Computed values

r²SCAN run on SiC (#216), thallium on a silicon site at an antiphase domain boundary lying on (110), after in-plane rigid-body translation from the ideal configuration, in the -1 charge state finished: nearest-neighbor distance of Tl on the site nearest the fault plane = 2.166 angstrom, Tl nearest-neighbour distance far from the fault plane = 2.165 angstrom